r²SCAN gives an O atom (neighbours Zn at 1.87 Å (which has 3 O), Ga at 1.88 Å (4 O), In at 2.01 Å (5 O); 4.05 Å from the defect) at an O vacancy holding one H (charge 0; as H on metal; the missing O was bonded to 2 In, 1 Ga and 1 Zn; nearest metals Ga at 1.8 Å, In at 2.0 Å, In at 2.5 Å, Zn at 2.6 Å and In at 3.2 Å) in underdense amorphous InGaZnO4 of density 5.53 g/cm³ (remark: a learned potential made the glass; this form is never the stable one in HSE06) a net s spin on the atom (in its PAW sphere) of 0.005 electrons and a net p spin on the atom (in its PAW sphere) of 0.065 electrons.
HSE06 on r2SCAN geometries predicts that an In atom (neighbours O at 2.10, 2.10, 2.11, 2.16 and 2.45 Å; nearest metal In at 3.09 Å; 4.9 Å from the defect) at an O vacancy holding one H (charge 0; as H on metal; the missing O was bonded to 1 Ga and 2 Zn; nearest metals Zn at 1.6 Å, Zn at 2.0 Å, Ga at 2.3 Å, In at 3.1 Å and Ga at 3.4 Å) in amorphous In-Ga-Zn-O (In:Ga:Zn = 5:1:3) (remark: a learned potential made the glass; it may ionize in a larger cell; this form is never the stable one in HSE06) has a net s spin on the atom (in its PAW sphere) of 0.007 electrons, a net p spin on the atom (in its PAW sphere) of 0.004 electrons and a net d spin on the atom (in its PAW sphere) of 0.004 electrons.
LAK on r2SCAN geometries predicts that an O atom (neighbours Ga at 1.83 Å (which has 2 O), In at 2.07 Å (5 O), In at 2.08 Å (5 O); 2.58 Å from the defect) at an O vacancy holding one H (charge 0; as H on metal; the missing O was bonded to 3 In; nearest metals Ga at 2.0 Å, In at 2.3 Å, In at 2.3 Å, In at 2.6 Å and In at 3.7 Å) in amorphous In-Ga-Zn oxide (In:Ga:Zn = 4:1:1) (remark: a learned potential made the glass; the structure isn't a minimum in HSE06; it may ionize in a larger cell; this form is never the stable one in HSE06) has a net s spin on the atom (in its PAW sphere) of 0.003 electrons and a net p spin on the atom (in its PAW sphere) of 0.063 electrons.
HSE06 on r2SCAN geometries predicts that an O atom (neighbours Ga at 1.83 Å (which has 4 O), Ga at 1.86 Å (3 O), Ga at 2.07 Å (5 O); 3.28 Å from the defect) at an O vacancy holding one H (charge 0; as H on metal; the missing O was bonded to 2 In and 1 Ga; nearest metals Ga at 2.0 Å, In at 2.0 Å, In at 2.1 Å, In at 3.7 Å and Ga at 3.7 Å) in In-Ga-O in the amorphous phase (In:Ga at. ratio 1:1) (remark: a learned potential made the glass; it may ionize in a larger cell; this form is never the stable one in HSE06) has a net s spin on the atom (in its PAW sphere) of 0.012 electrons and a net p spin on the atom (in its PAW sphere) of 0.053 electrons.
HSE06 on r2SCAN geometries gives a Ga atom (neighbours O at 1.87, 1.88 and 1.90 Å; nearest metal Ga at 2.86 Å; 1.7 Å from the defect) with the most spin in its sphere at an O vacancy with one H 2.9 Å away (charge 0; as H on metal; the missing O was bonded to 3 Ga; the metals nearest to the vacant site are Ga at 1.7 Å, Ga at 1.8 Å, Ga at 2.2 Å, Ga at 3.4 Å and Ga at 3.4 Å) in Ga-Zn-O in the amorphous phase (Ga:Zn at. ratio 5:1) (remark: a learned potential made the glass; this form is never the stable one in HSE06) a net s spin on the atom (in its PAW sphere) of 0.124 electrons, a net p spin on the atom (in its PAW sphere) of 0.111 electrons and a net d spin on the atom (in its PAW sphere) of 0.013 electrons.
LAK on r2SCAN geometries gives a Ga atom (neighbours O at 1.85 and 1.88 Å; H at 1.71 Å; nearest metal Ga at 3.01 Å; 1.71 Å from the defect) with the most spin in its sphere at an O vacancy holding one H (charge 0; as H on metal; the missing O was bonded to 3 Ga; nearest metals Ga at 1.9 Å, Ga at 2.2 Å, Ga at 2.3 Å, Ga at 3.0 Å and Ga at 3.5 Å) in amorphous Ga2O3 (a-Ga2O3) (remark: a learned potential made the glass; this form is never the stable one in HSE06) a net s spin on the atom (in its PAW sphere) of 0.220 electrons, a net p spin on the atom (in its PAW sphere) of 0.126 electrons and a net d spin on the atom (in its PAW sphere) of -0.001 electrons.
HSE06 on r2SCAN geometries predicts that an In atom (neighbours O at 2.10, 2.11, 2.12, 2.14 and 2.36 Å; nearest metal Ga at 3.22 Å; 4.22 Å from the defect) at an O vacancy with one H 3.6 Å away (charge 0; as H on metal; the missing O was bonded to 1 In, 1 Ga and 2 Zn; the metals nearest to the vacant site are In at 2.0 Å, In at 2.0 Å, Zn at 2.1 Å, Ga at 2.6 Å and Zn at 3.3 Å) in amorphous In-Ga-Zn-O (In:Ga:Zn = 1:1:2) (remark: a learned potential made the glass; it may ionize in a larger cell; this form is never the stable one in HSE06) has a net s spin on the atom (in its PAW sphere) of 0.006 electrons, a net p spin on the atom (in its PAW sphere) of 0.002 electrons and a net d spin on the atom (in its PAW sphere) of 0.000 electrons.
r²SCAN gives a Zn atom (neighbours O at 1.95, 1.98, 1.98 and 2.13 Å; nearest metal Zn at 2.66 Å; 4.02 Å from the defect) at an O vacancy holding one H (charge 0; as H on metal; the missing O was bonded to 1 Ga and 3 Zn; nearest metals Zn at 1.9 Å, Zn at 2.1 Å, Ga at 2.1 Å, Zn at 3.0 Å and Ga at 3.3 Å) in amorphous Ga-Zn oxide (Ga:Zn = 1:1) (remark: a learned potential made the glass; the structure isn't a minimum in HSE06; it may ionize in a larger cell; this form is never the stable one in HSE06) a net s spin on the atom (in its PAW sphere) of 0.018 electrons, a net p spin on the atom (in its PAW sphere) of 0.009 electrons and a net d spin on the atom (in its PAW sphere) of 0.007 electrons.
r²SCAN gives a Ga atom (neighbours O at 1.84, 1.86, 1.88 and 1.89 Å; nearest metal Ga at 3.14 Å; 4.95 Å from the defect) at an O vacancy with one H 3.0 Å away (charge 0; as a hydroxyl; the missing O was bonded to 1 In and 2 Ga; the metals nearest to the vacant site are Ga at 1.4 Å, In at 1.7 Å, Ga at 1.7 Å, Ga at 3.3 Å and Ga at 3.4 Å) in amorphous In-Ga-Zn oxide (In:Ga:Zn = 1:4:1) (remark: a learned potential made the glass; it may ionize in a larger cell) a net s spin on the atom (in its PAW sphere) of 0.012 electrons, a net p spin on the atom (in its PAW sphere) of 0.006 electrons and a net d spin on the atom (in its PAW sphere) of 0.001 electrons.
LAK on r2SCAN geometries gives an In atom (neighbours O at 2.09, 2.14, 2.21 and 2.23 Å; H at 2.14 Å; nearest metal In at 3.17 Å; 1.76 Å from the defect) at an O vacancy with one H 3.1 Å away (charge 0; as H on metal; the missing O was bonded to 3 In and 1 Zn; the metals nearest to the vacant site are In at 1.8 Å, In at 2.2 Å, In at 2.2 Å, In at 3.4 Å and In at 3.5 Å) in In-Zn-O in the amorphous phase (In:Zn at. ratio 2:1) (remark: a learned potential made the glass; the structure isn't a minimum in HSE06; this form is never the stable one in HSE06) a net s spin on the atom (in its PAW sphere) of 0.044 electrons, a net p spin on the atom (in its PAW sphere) of 0.047 electrons and a net d spin on the atom (in its PAW sphere) of 0.010 electrons.
HSE06 on r2SCAN geometries predicts that an In atom (neighbours O at 2.00, 2.07, 2.16, 2.18 and 2.46 Å; nearest metal Ga at 3.09 Å; 5.09 Å from the defect) at an O vacancy holding one H (charge 0; as H on metal; the missing O was bonded to 2 In and 1 Ga; nearest metals Ga at 2.0 Å, In at 2.1 Å, In at 2.2 Å, In at 3.2 Å and Zn at 3.3 Å) in amorphous In-Ga-Zn oxide (In:Ga:Zn = 1:2:1) (remark: a learned potential made the glass; it may ionize in a larger cell; this form is never the stable one in HSE06) has a net s spin on the atom (in its PAW sphere) of 0.004 electrons, a net p spin on the atom (in its PAW sphere) of 0.001 electrons and a net d spin on the atom (in its PAW sphere) of 0.001 electrons.
r²SCAN gives a Zn atom (neighbours O at 1.96, 2.01, 2.16 and 2.20 Å; H at 1.73 Å; nearest metal Ga at 3.09 Å; 1.73 Å from the defect) at an O vacancy with one H 2.3 Å away (charge 0; as H on metal; the missing O was bonded to 1 Ga and 2 Zn; the metals nearest to the vacant site are Ga at 1.7 Å, Zn at 1.8 Å, Zn at 2.2 Å, Zn at 2.6 Å and Ga at 3.2 Å) in amorphous In-Ga-Zn-O (In:Ga:Zn = 1:3:6) (remark: a learned potential made the glass; this form is never the stable one in HSE06) a net s spin on the atom (in its PAW sphere) of 0.009 electrons, a net p spin on the atom (in its PAW sphere) of 0.018 electrons and a net d spin on the atom (in its PAW sphere) of 0.012 electrons.
r²SCAN predicts that an H atom (neighbours Ga at 1.68 Å (which has 4 O), Zn at 1.71 Å (4 O), Zn at 2.20 Å (4 O); nearest O at 2.38 and 2.41 Å) at an O vacancy holding one H (charge 0; as H on metal; the missing O was bonded to 2 Ga and 2 Zn; nearest metals Ga at 1.8 Å, Zn at 1.8 Å, Zn at 2.5 Å, Ga at 2.6 Å and Zn at 3.3 Å) in amorphous In-Ga-Zn-O (In:Ga:Zn = 1:1:4) (remark: a learned potential made the glass; it may ionize in a larger cell; this form is never the stable one in HSE06) has a net s spin on the atom (in its PAW sphere) of 0.003 electrons.
r²SCAN predicts that a Zn atom (neighbours O at 1.92, 1.94 and 1.97 Å; H at 1.86 Å; nearest metal Zn at 2.95 Å; 1.86 Å from the defect) at an O vacancy holding one H (charge 0; as H on metal; the missing O was bonded to 2 In and 2 Zn; nearest metals In at 1.6 Å, In at 2.1 Å, Zn at 2.3 Å, Zn at 3.1 Å and Zn at 3.5 Å) in amorphous In-Ga-Zn-O (In:Ga:Zn = 5:1:6) (remark: a learned potential made the glass; it may ionize in a larger cell; this form is never the stable one in HSE06) has a net s spin on the atom (in its PAW sphere) of 0.006 electrons, a net p spin on the atom (in its PAW sphere) of 0.011 electrons and a net d spin on the atom (in its PAW sphere) of 0.006 electrons.
LAK on r2SCAN geometries gives an O atom (neighbours Ga at 1.92 Å (which has 4 O), Ga at 2.00 Å (4 O), Ga at 2.05 Å (5 O), Zn at 2.20 Å (4 O); 2.88 Å from the defect) at an O vacancy (charge +1; the missing O was bonded to 3 Ga; nearest metals Ga at 1.6 Å, Ga at 2.1 Å, Ga at 2.2 Å, Ga at 3.1 Å and Zn at 3.3 Å) in Ga-Zn-O in the amorphous phase (Ga:Zn at. ratio 2:1) (remark: a learned potential made the glass; this form is never the stable one in HSE06) a net s spin on the atom (in its PAW sphere) of 0.004 electrons and a net p spin on the atom (in its PAW sphere) of 0.050 electrons.
r²SCAN predicts that a Ga atom (neighbours O at 1.85, 1.91, 1.99 and 2.07 Å; nearest metal Ga at 2.63 Å; 1.87 Å from the defect) with the most spin in its sphere at an O vacancy holding one H (charge 0; as H on metal; the missing O was bonded to 3 Ga; nearest metals Ga at 1.6 Å, Ga at 1.9 Å, Ga at 2.3 Å, In at 3.3 Å and In at 3.7 Å) in amorphous In-Ga oxide (In:Ga = 1:2) (remark: a learned potential made the glass; it may ionize in a larger cell; this form is never the stable one in HSE06) has a net s spin on the atom (in its PAW sphere) of 0.091 electrons, a net p spin on the atom (in its PAW sphere) of 0.078 electrons and a net d spin on the atom (in its PAW sphere) of 0.012 electrons.
HSE06 on r2SCAN geometries predicts that a Ga atom (neighbours O at 1.85, 1.90 and 1.92 Å; nearest metal Zn at 2.87 Å; 1.64 Å from the defect) with the most spin in its sphere at an O vacancy (charge +1; the missing O was bonded to 1 Ga and 2 Zn; nearest metals Ga at 1.6 Å, Zn at 1.9 Å, Zn at 2.1 Å, Ga at 2.9 Å and Zn at 3.4 Å) in Ga-Zn-O in the amorphous phase (Ga:Zn at. ratio 1:2) (remark: a learned potential made the glass; this form is never the stable one in HSE06) has a net s spin on the atom (in its PAW sphere) of 0.133 electrons, a net p spin on the atom (in its PAW sphere) of 0.125 electrons and a net d spin on the atom (in its PAW sphere) of 0.006 electrons.
HSE06 on r2SCAN geometries gives an H atom (neighbours Zn at 1.68 Å (which has 3 O), Zn at 1.77 Å (3 O), In at 2.44 Å (4 O); nearest O at 2.59 and 2.69 Å) at an O vacancy with one H 2.0 Å away (charge 0; as H on metal; the missing O was bonded to 1 In, 1 Ga and 1 Zn; the metals nearest to the vacant site are Ga at 1.7 Å, In at 2.3 Å, Zn at 2.6 Å, Zn at 2.9 Å and Ga at 3.4 Å) in amorphous In-Ga-Zn-O (In:Ga:Zn = 2:1:1) (remark: a learned potential made the glass; this form is never the stable one in HSE06) a net s spin on the atom (in its PAW sphere) of 0.021 electrons.
r²SCAN gives a Zn atom (neighbours O at 1.87, 1.93 and 1.95 Å; nearest metal Zn at 2.69 Å; 4.74 Å from the defect) at an O vacancy holding one H (charge 0; as H on metal; the missing O was bonded to 1 In and 2 Zn; nearest metals Zn at 1.8 Å, Zn at 1.9 Å, In at 2.7 Å, Zn at 3.2 Å and Zn at 3.7 Å) in In-Zn-O in the amorphous phase (In:Zn at. ratio 1:1) (remark: a learned potential made the glass; this form is never the stable one in HSE06) a net s spin on the atom (in its PAW sphere) of 0.000 electrons, a net p spin on the atom (in its PAW sphere) of 0.014 electrons and a net d spin on the atom (in its PAW sphere) of 0.021 electrons.
LAK on r2SCAN geometries predicts that a Zn atom (neighbours O at 1.93, 1.93 and 2.08 Å; nearest metal Zn at 2.47 Å; 2.16 Å from the defect) with the most spin in its sphere at an O vacancy holding one H (charge 0; as H on metal; the missing O was bonded to 1 In and 3 Zn; nearest metals Zn at 1.7 Å, Zn at 2.0 Å, Zn at 2.2 Å, In at 2.7 Å and Zn at 3.2 Å) in In-Zn-O in the amorphous phase (In:Zn at. ratio 1:5) (remark: a learned potential made the glass) has a net s spin on the atom (in its PAW sphere) of 0.077 electrons, a net p spin on the atom (in its PAW sphere) of 0.081 electrons and a net d spin on the atom (in its PAW sphere) of -0.009 electrons.
r²SCAN gives an In atom (neighbours O at 2.12, 2.14, 2.20, 2.20, 2.21 and 2.25 Å; nearest metal In at 3.19 Å; 5.07 Å from the defect) at an O vacancy with one H 4.2 Å away (charge 0; as H on metal; the missing O was bonded to 2 In and 1 Ga; the metals nearest to the vacant site are Ga at 1.9 Å, Zn at 1.9 Å, Zn at 2.3 Å, In at 3.1 Å and Ga at 3.8 Å) in amorphous In-Ga-Zn-O (In:Ga:Zn = 1:3:2) (remark: a learned potential made the glass; this form is never the stable one in HSE06) a net s spin on the atom (in its PAW sphere) of 0.003 electrons, a net p spin on the atom (in its PAW sphere) of 0.002 electrons and a net d spin on the atom (in its PAW sphere) of 0.001 electrons.
HSE06 on r2SCAN geometries predicts that an In atom (neighbours O at 2.06, 2.13 and 2.19 Å; nearest metal Ga at 3.12 Å; 2.06 Å from the defect) with the most spin in its sphere at an O vacancy (charge +1; the missing O was bonded to 1 In and 2 Ga; nearest metals In at 2.1 Å, Ga at 2.2 Å, Ga at 2.4 Å, Ga at 2.8 Å and Ga at 2.8 Å) in In-Ga-O in the amorphous phase (In:Ga at. ratio 1:5) (remark: a learned potential made the glass; this form is never the stable one in HSE06) has a net s spin on the atom (in its PAW sphere) of 0.241 electrons, a net p spin on the atom (in its PAW sphere) of 0.077 electrons and a net d spin on the atom (in its PAW sphere) of 0.008 electrons.
HSE06 on r2SCAN geometries predicts that an In atom (neighbours O at 2.04, 2.09, 2.14, 2.23 and 2.26 Å; nearest metal Zn at 3.03 Å; 3.67 Å from the defect) at an O vacancy with one H 2.4 Å away (charge 0; as H on metal; the missing O was bonded to 2 In and 1 Zn; the metals nearest to the vacant site are In at 1.8 Å, Zn at 1.8 Å, In at 2.4 Å, In at 3.1 Å and Zn at 3.7 Å) in In-Zn-O in the amorphous phase (In:Zn at. ratio 1:2) (remark: a learned potential made the glass; this form is never the stable one in HSE06) has a net s spin on the atom (in its PAW sphere) of 0.001 electrons, a net p spin on the atom (in its PAW sphere) of 0.001 electrons and a net d spin on the atom (in its PAW sphere) of 0.000 electrons.
LAK on r2SCAN geometries gives an O atom (neighbours Ga at 1.91 Å (which has 4 O), In at 2.15 Å (4 O), In at 2.15 Å (6 O), Zn at 2.18 Å (5 O); 3.19 Å from the defect) at an O vacancy with one H 3.1 Å away (charge 0; as H on metal; the missing O was bonded to 2 In and 2 Ga; the metals nearest to the vacant site are Zn at 2.2 Å, In at 2.2 Å, In at 2.3 Å, In at 2.5 Å and Ga at 3.6 Å) in amorphous In-Ga-Zn-O (In:Ga:Zn = 3:2:1) (remark: a learned potential made the glass; it may ionize in a larger cell; this form is never the stable one in HSE06) a net s spin on the atom (in its PAW sphere) of 0.007 electrons and a net p spin on the atom (in its PAW sphere) of 0.038 electrons.